Computed values

YZr2Zn9 in C2/m, no. 12; DFT-PBEsol; density of states within about 0.4 eV of the Fermi level: 0.673 states/eV per atom
(100)-oriented Ag3Zn4Al4 surface in P-1, no. 2, 14.1 Å film; vdW-DF-cx; density of states within about 0.2 eV of the Fermi level: 0.297 states/eV per atom